{"compound": "gaseous Ni(EtCp)2⁺", "system": "cation of: bis(ethylcyclopentadienyl)nickel", "method": "ωB97M-V//ωB97X-D3(BJ)", "ground-state spin multiplicity (2S + 1)": 2}
{"compound": "InEt3 adsorbed on bare amorphous InGaZnO4", "system": "molecularly adsorbed at 0.86 per nm²", "method": "r2SCAN+rVV10", "remark": "not checked against measurements; one small patch, and a learned potential made the glass; at best metastable, as a reacted form is lower in r2SCAN+rVV10", "binding energy to the surface (negative if bound) [eV]": -2.09}
{"compound": "an extra Sb atom in organosilicate glass (SiCOH) with one methyl group to each Si", "system": "mean over cells' lowest sites", "method": "HSE06 on r2SCAN geometries", "remark": "not checked against measurements; the glass is a bond-switching model", "trap level Et − Ev (2+/+) [eV]": 0.79, "trap level Et − Ev (+/0) [eV]": 2.77, "trap level Et − Ev (0/−) [eV]": 5.08}
{"compound": "alpha-cristobalite SiO2 (101) surface bearing 4.9 Cl per square nanometre", "system": "etch step (*O)3SiCl + H2O(g) → (*O)3Si(OH) + HCl(g) (H2O replacing Cl), cell area 1.63 nm²", "method": "transition-state theory on ωB97M-V//r2SCAN+rVV10 with a CCSD(T) cluster correction", "remark": "r2SCAN+rVV10 missed its lab check on barriers; a higher saddle may lie on the way", "log10 of the reaction rate per free site (s⁻¹) from the gas at 1 Torr and 25 °C": -11.0, "log10 of the reaction rate per free site (s⁻¹) from the gas at 1 Torr and 250 °C": -5.4, "log10 of the reaction rate per free site (s⁻¹) from the gas at 1 Torr and 600 °C": -2.3, "base-10 logarithm of the forward rate constant in s⁻¹ at 25 °C, with the adsorbed state as the initial state": -5.1, "base-10 logarithm of the forward rate constant in s⁻¹ at 250 °C, with the adsorbed state as the initial state": 1.9}
{"compound": "[V(OH)(H2O)5]+ (solvent: water)", "system": "six-coordinate octahedral, total spin 3/2", "method": "B3LYP-D4/C-PCM with no outer waters", "O-H bond distance (most positive H) [angstrom]": 0.971, "E_ZPE [kJ mol⁻¹]": 350.3, "CN of V": 6}
{"compound": "adsorbate-free W(110) surface", "system": "ordered monolayer of the carboxylic acid C12H24O3 (R-COOH → RCOO* + ½ H2, R = 11-hydroxyundecyl), 4.72 × 10¹⁴ molecules/cm², 1 per cell", "method": "rev-vdW-DF2", "remark": "this kind of calculation missed its lab check; such changes were mostly too negative", "WF shift vs. uncoated substrate [eV]": -1.80}
{"compound": "4H-SiC(000-1) that is otherwise covered with H", "system": "reaction SiCl2(g) + CH3* → CH2(SiHCl2)* (insertion in a surface bond) at a surface C atom, H adsorbed on a neighbouring C atom, 0.98 nm² slab cell", "method": "rev-vdW-DF2//r2SCAN+rVV10", "remark": "not checked against measurements", "Ea from the adsorbed state [eV]": 1.83, "energy of the transition state above the separated reactants [eV]": 1.51, "reverse activation energy [eV]": 2.82, "Ea,overall (largest energy increase from any state to a later one) [eV]": 1.83}
{"compound": "TaP", "space_group": "No. 109", "system": "free-standing 0.92 nm diameter [110] nanowire, 20-atom Ta10P10 repeat unit", "method": "DFT (r2SCAN)", "remark": "this method missed its lab check on elements' work functions", "work function [eV]": 4.27}